First-principles data

With r²SCAN+U, we obtain for VMoO₂ [Pc, No. 7] a vanadium electric field gradient (Vzz) of -7.43 ×10²¹ V/m², a (Vxx − Vyy)/Vzz at the V site of 0.41, an abs(CQ) for V of 9.34 MHz, a highest NQR transition frequency for V of 1.97 MHz, a molybdenum electric field gradient (Vzz) of -15.3 ×10²¹ V/m² and a (Vxx − Vyy)/Vzz at the Mo site of 0.15.
With r2SCAN, we obtain for La₂ZnGa₂ [C2/m, No. 12] a zinc electric field gradient (Vzz) of 3.16 ×10²¹ V/m², a (Vxx − Vyy)/Vzz at the Zn site of 0.55, an abs(CQ) for Zn of 9.31 MHz and a highest NQR transition frequency for Zn of 2.65 MHz.
Calculations on Sc₃Mg₃Rh₂ [P6̄2m, No. 189] with r2SCAN yield a scandium electric field gradient (Vzz) of 4.33 ×10²¹ V/m², a (Vxx − Vyy)/Vzz at the Sc site of 0.47, an abs(CQ) for Sc of 23.0 MHz, a highest NQR transition frequency for Sc of 4.83 MHz, a magnesium electric field gradient (Vzz) of -1.51 ×10²¹ V/m² and a (Vxx − Vyy)/Vzz at the Mg site of 0.90.
Calculations on Tl₃CuBr₉ [Cc, No. 9] with r²SCAN+U+rVV10 yield a copper electric field gradient (Vzz) of -10.3 ×10²¹ V/m², a (Vxx − Vyy)/Vzz at the Cu site of 0.43, an abs(CQ) for Cu of 54.9 MHz and a highest NQR transition frequency for Cu of 28.3 MHz.
Calculations on CsLiSeO4 [P31c] with r2SCAN yield a cesium electric field gradient (Vzz) of -1.96 ×10²¹ V/m², a (Vxx − Vyy)/Vzz at the Cs site of 0.00, an abs(CQ) for Cs of 0.162 MHz, a highest NQR transition frequency for Cs of 0.035 MHz, a lithium electric field gradient (Vzz) of 0.044 ×10²¹ V/m² and a (Vxx − Vyy)/Vzz at the Li site of 0.00.
Calculations on C₅H₄N₂O₅Sr [P2₁/c, No. 14] with r²SCAN+rVV10 yield a strontium electric field gradient (Vzz) of -2.22 ×10²¹ V/m², a (Vxx − Vyy)/Vzz at the Sr site of 0.91, an abs(CQ) for Sr of 16.4 MHz and a highest NQR transition frequency for Sr of 2.54 MHz.
Calculations on Mg₂FeH₆ [Fm3̄m, No. 225] with r2SCAN yield a magnesium electric field gradient (Vzz) of 0.00 ×10²¹ V/m², an iron electric field gradient (Vzz) of 0.00 ×10²¹ V/m², a hydrogen electric field gradient (Vzz) of 0.97 ×10²¹ V/m², a (Vxx − Vyy)/Vzz at the H site of 0.00, an abs(CQ) for H of 0.067 MHz and a highest NQR transition frequency for H of 0.051 MHz.
With r2SCAN, we obtain for Sc₂ZrZnN [P4/mmm, No. 123] a scandium electric field gradient (Vzz) of -7.41 ×10²¹ V/m², a (Vxx − Vyy)/Vzz at the Sc site of 0.32, an abs(CQ) for Sc of 39.4 MHz, a highest NQR transition frequency for Sc of 8.36 MHz, a zirconium electric field gradient (Vzz) of -16.5 ×10²¹ V/m² and a (Vxx − Vyy)/Vzz at the Zr site of 0.00.
With r²SCAN+rVV10, we obtain for CsAlP₂Se₂S₅ [C2, No. 5] a cesium electric field gradient (Vzz) of 7.76 ×10²¹ V/m², a (Vxx − Vyy)/Vzz at the Cs site of 0.32, an abs(CQ) for Cs of 0.643 MHz, a highest NQR transition frequency for Cs of 0.136 MHz, an aluminum electric field gradient (Vzz) of -0.91 ×10²¹ V/m² and a (Vxx − Vyy)/Vzz at the Al site of 0.31.
With r2SCAN, we obtain for Pt₉ZnIn₂ [P4/mmm, No. 123] a zinc electric field gradient (Vzz) of -0.20 ×10²¹ V/m², a (Vxx − Vyy)/Vzz at the Zn site of 0.00, an abs(CQ) for Zn of 0.581 MHz, a highest NQR transition frequency for Zn of 0.174 MHz, an indium electric field gradient (Vzz) of 0.58 ×10²¹ V/m² and a (Vxx − Vyy)/Vzz at the In site of 0.00.
With r2SCAN, we obtain for BaIn2ZrF8 [P2/m] a barium electric field gradient (Vzz) of 5.88 ×10²¹ V/m², a (Vxx − Vyy)/Vzz at the Ba site of 0.73, an abs(CQ) for Ba of 33.6 MHz, a highest NQR transition frequency for Ba of 18.2 MHz, an indium electric field gradient (Vzz) of 6.26 ×10²¹ V/m² and a (Vxx − Vyy)/Vzz at the In site of 0.23.
With r²SCAN+U, we obtain for Bi2FeGaO6 [Cm] a bismuth electric field gradient (Vzz) of -36.8 ×10²¹ V/m², a (Vxx − Vyy)/Vzz at the Bi site of 0.38, an abs(CQ) for Bi of 376 MHz, a highest NQR transition frequency for Bi of 61.9 MHz, an iron electric field gradient (Vzz) of -3.09 ×10²¹ V/m² and a (Vxx − Vyy)/Vzz at the Fe site of 0.01.
With r2SCAN, we obtain for NaInSi₂O₆ pyroxene a sodium electric field gradient (Vzz) of 1.46 ×10²¹ V/m², a (Vxx − Vyy)/Vzz at the Na site of 0.84, an abs(CQ) for Na of 3.67 MHz, a highest NQR transition frequency for Na of 2.04 MHz, an indium electric field gradient (Vzz) of 2.09 ×10²¹ V/m² and a (Vxx − Vyy)/Vzz at the In site of 0.32.
Calculations on Sc₂ZnAl₃ [P6₃/mmc, No. 194] with r2SCAN yield a scandium electric field gradient (Vzz) of -0.63 ×10²¹ V/m², a (Vxx − Vyy)/Vzz at the Sc site of 0.00, an abs(CQ) for Sc of 3.33 MHz, a highest NQR transition frequency for Sc of 0.713 MHz, a zinc electric field gradient (Vzz) of 1.91 ×10²¹ V/m² and a (Vxx − Vyy)/Vzz at the Zn site of 0.00.
With r2SCAN, we obtain for ZrPt₂Cu [Pmmn, No. 59] a zirconium electric field gradient (Vzz) of 4.05 ×10²¹ V/m², a (Vxx − Vyy)/Vzz at the Zr site of 0.21, an abs(CQ) for Zr of 17.3 MHz, a highest NQR transition frequency for Zr of 5.13 MHz, a copper electric field gradient (Vzz) of 4.23 ×10²¹ V/m² and a (Vxx − Vyy)/Vzz at the Cu site of 0.07.
With r²SCAN+rVV10, we obtain for SiSeS [Ima2, No. 46] a silicon electric field gradient (Vzz) of 0.35 ×10²¹ V/m², a (Vxx − Vyy)/Vzz at the Si site of 0.62, a selenium electric field gradient (Vzz) of -31.9 ×10²¹ V/m², a (Vxx − Vyy)/Vzz at the Se site of 0.40, a sulfur electric field gradient (Vzz) of -12.7 ×10²¹ V/m² and a (Vxx − Vyy)/Vzz at the S site of 0.67.
Calculations on K₂LiScP₂ [Ibam, No. 72] with r²SCAN+rVV10 yield a phosphorus electric field gradient (Vzz) of 3.22 ×10²¹ V/m² and a (Vxx − Vyy)/Vzz at the P site of 0.22.
With r²SCAN+rVV10, we obtain for Bi2CuHfS5 [Cmc21] a copper electric field gradient (Vzz) of 4.48 ×10²¹ V/m², a (Vxx − Vyy)/Vzz at the Cu site of 0.24, an abs(CQ) for Cu of 23.8 MHz, a highest NQR transition frequency for Cu of 12.0 MHz, a hafnium electric field gradient (Vzz) of -4.22 ×10²¹ V/m² and a (Vxx − Vyy)/Vzz at the Hf site of 0.89.
Calculations on C₁₇H₁₀Br₂F₂N₆ [P2₁/m, No. 11] with r²SCAN+rVV10 yield a bromine electric field gradient (Vzz) of 73.7 ×10²¹ V/m², a (Vxx − Vyy)/Vzz at the Br site of 0.09, an abs(CQ) for Br of 550 MHz and a highest NQR transition frequency for Br of 275 MHz.
Calculations on CeCuS2 [P21/c] with r2SCAN yield a copper electric field gradient (Vzz) of 2.09 ×10²¹ V/m², a (Vxx − Vyy)/Vzz at the Cu site of 0.07, an abs(CQ) for Cu of 11.1 MHz and a highest NQR transition frequency for Cu of 5.57 MHz.
With r²SCAN+rVV10, we obtain for Sr3GeS4 [Pmm2] a germanium electric field gradient (Vzz) of 4.96 ×10²¹ V/m², a (Vxx − Vyy)/Vzz at the Ge site of 0.03, an abs(CQ) for Ge of 23.5 MHz and a highest NQR transition frequency for Ge of 3.92 MHz.
Calculations on AgMnS₂ [P6₃/mmc, No. 194] with r2SCAN yield a silver electric field gradient (Vzz) of -19.8 ×10²¹ V/m², a (Vxx − Vyy)/Vzz at the Ag site of 0.00, a manganese electric field gradient (Vzz) of 0.42 ×10²¹ V/m², a (Vxx − Vyy)/Vzz at the Mn site of 0.00, an abs(CQ) for Mn of 3.34 MHz and a highest NQR transition frequency for Mn of 1.00 MHz.
With r2SCAN, we obtain for Mg₈Rh₂Ir [C2/m, No. 12] a rhodium electric field gradient (Vzz) of -1.52 ×10²¹ V/m² and a (Vxx − Vyy)/Vzz at the Rh site of 0.28.
With r2SCAN, we obtain for LaPtO₃ [C2/m, No. 12] a lanthanum electric field gradient (Vzz) of -16.0 ×10²¹ V/m², a (Vxx − Vyy)/Vzz at the La site of 0.71, an abs(CQ) for La of 79.8 MHz and a highest NQR transition frequency for La of 16.2 MHz.
With r2SCAN, we obtain for NaGaTa(PO4)3 [R3c] a phosphorus electric field gradient (Vzz) of -3.53 ×10²¹ V/m² and a (Vxx − Vyy)/Vzz at the P site of 0.53.
Calculations on Ba₃Ag₂Ge₄ [C2/m, No. 12] with r2SCAN yield a silver electric field gradient (Vzz) of 13.1 ×10²¹ V/m² and a (Vxx − Vyy)/Vzz at the Ag site of 0.19.
With r2SCAN, we obtain for RbY(SO₄)₂ [P3̄, No. 147] a rubidium electric field gradient (Vzz) of 3.02 ×10²¹ V/m², a (Vxx − Vyy)/Vzz at the Rb site of 0.00, an abs(CQ) for Rb of 9.76 MHz, a highest NQR transition frequency for Rb of 4.88 MHz, an yttrium electric field gradient (Vzz) of -3.08 ×10²¹ V/m² and a (Vxx − Vyy)/Vzz at the Y site of 0.00.
With r²SCAN+U+rVV10, we obtain for Rb₂MnBr₅ [I4mm, No. 107] a rubidium electric field gradient (Vzz) of 1.64 ×10²¹ V/m², a (Vxx − Vyy)/Vzz at the Rb site of 0.04, an abs(CQ) for Rb of 5.28 MHz, a highest NQR transition frequency for Rb of 2.64 MHz, a manganese electric field gradient (Vzz) of -1.35 ×10²¹ V/m² and a (Vxx − Vyy)/Vzz at the Mn site of 0.00.
With r2SCAN, we obtain for CrMnNi₄Sn₂ [R3̄m, No. 166] a chromium electric field gradient (Vzz) of -0.11 ×10²¹ V/m², a (Vxx − Vyy)/Vzz at the Cr site of 0.00, an abs(CQ) for Cr of 0.405 MHz, a highest NQR transition frequency for Cr of 0.202 MHz, a manganese electric field gradient (Vzz) of 0.14 ×10²¹ V/m² and a (Vxx − Vyy)/Vzz at the Mn site of 0.00.
With r²SCAN+rVV10, we obtain for C₁₄H₉BrO₃S [P2₁, No. 4] a sulfur electric field gradient (Vzz) of 15.9 ×10²¹ V/m², a (Vxx − Vyy)/Vzz at the S site of 0.48, an abs(CQ) for S of 26.7 MHz, a highest NQR transition frequency for S of 13.9 MHz, a bromine electric field gradient (Vzz) of 76.0 ×10²¹ V/m² and a (Vxx − Vyy)/Vzz at the Br site of 0.11.
Calculations on Y₅ZrZn₆ [Cmmm, No. 65] with r2SCAN yield a zirconium electric field gradient (Vzz) of -1.78 ×10²¹ V/m², a (Vxx − Vyy)/Vzz at the Zr site of 0.50, an abs(CQ) for Zr of 7.57 MHz and a highest NQR transition frequency for Zr of 2.18 MHz.
Calculations on Ag₆Al [C2/m, No. 12] with r2SCAN yield an aluminum electric field gradient (Vzz) of 0.43 ×10²¹ V/m², a (Vxx − Vyy)/Vzz at the Al site of 0.62, an abs(CQ) for Al of 1.53 MHz and a highest NQR transition frequency for Al of 0.430 MHz.